First-principles data

We ran EOM-CCSD on cubic BaF2 in Fm-3m and found that its average optical absorption energy of the F center from EOM-CCSD is 2.62 eV, its EOM-CCSD excitation energy of the lowest F-center sub-band is 2.62 eV and its F-centre absorption band splitting by equation-of-motion CCSD is 0.00 eV.
When ordered MgSe0.5S0.5 in Pnma, orthorhombic is calculated with EOM-CCSD, the average optical absorption energy of the F center from EOM-CCSD is 3.34 eV, the EOM-CCSD excitation energy of the lowest F-center sub-band is 2.78 eV and the F-centre absorption band splitting by equation-of-motion CCSD is 1.08 eV.
When SrMgO2 in Pnma is calculated with EOM-CCSD, the average optical absorption energy of the F center from EOM-CCSD is 4.50 eV, the EOM-CCSD excitation energy of the lowest F-center sub-band is 4.17 eV and the F-centre absorption band splitting by equation-of-motion CCSD is 0.86 eV.
We ran EOM-CCSD on LiMgOF in P4/mmm, tetragonal and found that its average optical absorption energy of the F center from EOM-CCSD is 5.56 eV, its EOM-CCSD excitation energy of the lowest F-center sub-band is 5.53 eV and its F-centre absorption band splitting by equation-of-motion CCSD is 0.07 eV.